Simulation summary

Pt3Al [Pm-3m, no. 221] by LAK => average volume per atom 15 Å³/atom
KLiCu2Br6 [I-4m2, no. 119], pressure: 1.5 GPa by DFT-PBEsol => theoretical energy gap 0.0 eV
MnFeCo6 [P4/mmm, no. 123] by PET-OMat-S (machine-learned potential) (remark: without LO-TO splitting) => top zone-centre optical mode 276 cm-1
YTiSi [P4/nmm] by DFT-r2SCAN (remark: doubtful: the cells may be in different spin or electronic states, so their differences needn't come from the stated change) => density of states within about 0.2 eV of the Fermi energy 0.451 states/eV per atom